Crystal	Case	Functional	Remark	Shortest interatomic distance from Ir [Å]
added Ir atom in a-MgAl2O4	in the -1 charge state, mean over the most stable site of each cell	r2SCAN meta-GGA	this method missed its lab check; a learned potential made the glass	2.08
an extra Ir atom in amorphous SiOₓ with x = 1.5	charge +1, mean over cells' lowest sites	r2SCAN meta-GGA	this method missed its lab check; the glass is a bond-switching model	2.21